Computed values

With r²SCAN+rVV10, we obtain for AgPaCl6 (space group C2/m) an electron density of states mass of 38 m_e, an effective density of conduction states at 300 K of 6e+21 per cm³, a distance to the next conduction band of 0.20 eV, a hole mass of 1.6 m_e, a hole mass within layers of 1.2 m_e and a hole density of states mass of 3.5 m_e. With r²SCAN+rVV10, we obtain for K5Na3Br8 (space group R-3m) an electron density of states mass of 0.37 m_e, an effective density of conduction states at 300 K of 5.5e+18 per cm³, a distance to the next conduction band of 1.36 eV, a hole mass of 3.0 m_e, a hole density of states mass of 5.2 m_e and an effective density of valence states at 300 K of 3e+20 per cm³. Calculations on Li2VO2F (space group C2/m) with r²SCAN+U yield an electron density of states mass of 4.9 m_e, an effective density of conduction states at 300 K of 2.7e+20 per cm³, a distance to the next conduction band of its spin of 0.98 eV, a hole mass of 3.4 m_e, a hole density of states mass of 6.5 m_e and an effective density of valence states at 300 K of 4.2e+20 per cm³. Calculations on MgMn4O4F6 (space group P1) with r²SCAN+U yield an electron density of states mass of 8.0 m_e, an effective density of conduction states at 300 K of 5.7e+20 per cm³, a distance to the next conduction band of its spin of 0.65 eV, a distance to the conduction bottom of the other spin of 0.02 eV, a hole mass of 15 m_e and a hole density of states mass of 14 m_e. Calculations on Ge2ClF4 (space group P1) with r²SCAN yield an electron density of states mass of 1.6 m_e, an effective density of conduction states at 300 K of 5.2e+19 per cm³, a distance to the next conduction band of 0.73 eV, a hole mass of 5.6 m_e, a hole density of states mass of 7.8 m_e and an effective density of valence states at 300 K of 5.5e+20 per cm³. With r²SCAN+rVV10, we obtain for C10H15N9Zn (space group P-1) an electron density of states mass of 9.9 m_e, an effective density of conduction states at 300 K of 7.8e+20 per cm³, a distance to the next conduction band of 0.05 eV, a hole mass of 16 m_e, a hole density of states mass of 12 m_e and an effective density of valence states at 300 K of 9.9e+20 per cm³. Calculations on Na3ZnH5 (space group I4/mcm) with r²SCAN yield an electron density of states mass of 2.6 m_e, an effective density of conduction states at 300 K of 1.1e+20 per cm³, a distance to the next conduction band of 0.00 eV, a hole mass of 1.3 m_e, a hole density of states mass of 1.2 m_e and an effective density of valence states at 300 K of 3.4e+19 per cm³. Calculations on Cs3TeF8 (space group I-42m) with r²SCAN yield an electron density of states mass of 6.2 m_e, an effective density of conduction states at 300 K of 3.9e+20 per cm³, a distance to the next conduction band of its spin of 4.30 eV, a hole mass of 12 m_e, a hole density of states mass of 12 m_e and an effective density of valence states at 300 K of 1.1e+21 per cm³. Calculations on Y3MoO7 (space group C2221) with r²SCAN+U yield an electron density of states mass of 0.74 m_e, an effective density of conduction states at 300 K of 1.6e+19 per cm³, a distance to the next conduction band of its spin of 0.41 eV, a distance to the conduction bottom of the other spin of 0.53 eV, a hole mass of 2.9 m_e and a hole density of states mass of 3.0 m_e. Calculations on AgBiVO5 (space group P-1) with r²SCAN yield an electron density of states mass of 11 m_e, an effective density of conduction states at 300 K of 8.7e+20 per cm³, a distance to the next conduction band of its spin of 0.00 eV, a hole mass of 5.1 m_e, a hole density of states mass of 7.1 m_e and an effective density of valence states at 300 K of 4.8e+20 per cm³. Calculations on Ra2PuN3 (space group Cmcm) with r²SCAN yield an electron density of states mass of 0.92 m_e, an effective density of conduction states at 300 K of 2.2e+19 per cm³, a distance to the next conduction band of its spin of 0.00 eV, a hole mass of 1.2 m_e, a hole density of states mass of 1.2 m_e and an effective density of valence states at 300 K of 3.5e+19 per cm³. With r²SCAN+rVV10, we obtain for Ag2ReBr6 (space group R-3) an electron density of states mass of 5.4 m_e, an effective density of conduction states at 300 K of 3.1e+20 per cm³, a distance to the next conduction band of its spin of 0.07 eV, a hole mass of 3.0 m_e, a hole density of states mass of 5.9 m_e and an effective density of valence states at 300 K of 3.6e+20 per cm³. With r²SCAN+rVV10, we obtain for gamma-AgI an electron density of states mass of 0.20 m_e, an effective density of conduction states at 300 K of 2.3e+18 per cm³, a distance to the next conduction band of 4.35 eV, a hole mass of 0.81 m_e, a hole density of states mass of 2.1 m_e and an effective density of valence states at 300 K of 7.8e+19 per cm³. Calculations on Na2InSbSe4 (space group P2/m) with r²SCAN+rVV10 yield an electron density of states mass of 0.42 m_e, an effective density of conduction states at 300 K of 6.9e+18 per cm³, a distance to the next conduction band of 0.91 eV, a hole mass of 0.69 m_e, a hole density of states mass of 1.6 m_e and an effective density of valence states at 300 K of 5.1e+19 per cm³. With r²SCAN+rVV10, we obtain for Pd3P2S8 (space group P-3m1) an electron density of states mass of 2.2 m_e, an effective density of conduction states at 300 K of 8.1e+19 per cm³, a distance to the next conduction band of 0.20 eV, a hole mass of 1.8 m_e, a hole density of states mass of 3.3 m_e and an effective density of valence states at 300 K of 1.5e+20 per cm³. Calculations on La6FeBr10 (space group P41) with r²SCAN+rVV10 yield an electron density of states mass of 5.2 m_e, an effective density of conduction states at 300 K of 3e+20 per cm³, a distance to the next conduction band of 0.00 eV, a hole mass of 13 m_e, a hole density of states mass of 9.9 m_e and an effective density of valence states at 300 K of 7.8e+20 per cm³.